First-principles data

CuAsO₄ (No. 109), (100) surface, 9.5 Å film by r²SCAN (remark: doubtful: the gap is so narrow that the bands may be crossed or inverted) → theoretical Eg (direct) 0.190 eV
MgSnGe2O6 (R3) by LDA → electron effective mass m* 0.30 m_e